First-principles data

When Li2TaN2F in Pmmn is calculated with r2SCAN, with a whole hole, the N K-edge XANES first-peak cross section (full core hole) is 1.279 Mb, the position of the lowest-energy peak in the nitrogen K-edge X-ray absorption spectrum calculated with a full 1s core hole is 397.81 eV, the first inflection point of the N K-edge with a full core hole is 397.0 eV and the position of the nitrogen K-edge absorption maximum in the full core-hole (FCH) approximation is 402.9 eV.

When baddeleyite-type TaON is calculated with r2SCAN, with a whole hole, the N K-edge XANES first-peak cross section (full core hole) is 1.012 Mb, the position of the lowest-energy peak in the nitrogen K-edge X-ray absorption spectrum calculated with a full 1s core hole is 399.05 eV, the first inflection point of the N K-edge with a full core hole is 397.0 eV and the position of the nitrogen K-edge absorption maximum in the full core-hole (FCH) approximation is 401.1 eV.